{"compound": "interstitial carbon near the 4H-SiC(1-100)/SiO₂ interface", "system": "0.9 Å into the 4H-SiC from interface 1, bonded to 3 C at charge +2, bonded to 3 C + 1 Si at charge -4", "method": "HSE06", "remark": "one site in one model; includes a wider rearrangement of the stack; the defect moves or rebonds away from this site; not converged with the cell's size; an unsure charge correction; this method missed its lab check", "transition level above valence band of 4H-SiC (0/-2) [eV]": 2.21, "transition level below conduction band of 4H-SiC (0/-2) [eV]": 0.93, "transition level above valence band of amorphous SiO2 (0/-2) [eV]": 4.36, "transition level below conduction band of amorphous SiO2 (0/-2) [eV]": 3.12, "transition level above valence band of 4H-SiC (-2/-3) [eV]": 2.72, "transition level below conduction band of 4H-SiC (-2/-3) [eV]": 0.42}